Compound	Theory	Remark	Internal N-Si bond length of the adsorbate [Å]	Length of the longest Si-I bond within the adsorbed species [Å]
SiI2N(C(CH3)(NCH(CH3)2))(CH(CH3)2) adsorbed on Ni/Si-terminated NiSi(010) (axes b < a < c)	rev-vdW-DF2	some starts fell apart, so it may be short-lived	1.73	2.65